DFT results

[r2SCAN+U] SrLa₂Mn₂O₇ (space group I4mm, No. 107): O 2p electron count per atom (filled states) = 5.0, oxygen 2p band centre (filled states only, Fermi level at zero) = -4.36 eV